DFT results

* aqueous [Hf(C10H14N2O8)(H2O)2]²⁺, square antiprismatic, singlet, ligand bound by 2 amine N and 4 carboxyl O, protonated at carboxyl O ×2; ligand, in any protonation state: ethylenediaminetetraacetate: ωB97M-V/SMD//B3LYP-D4 with no outer waters lowest Hf–O(carboxyl) Wiberg bond index 0.38, highest Hf–O(carboxyl) Wiberg bond order 0.61, lowest Hf–N_amine Wiberg bond index 0.33, highest Hf–amine N Wiberg bond index to the ligand 0.34, lowest Hf–H2O bond order (Wiberg) 0.37, max Wiberg BO for Hf–aqua bonds 0.40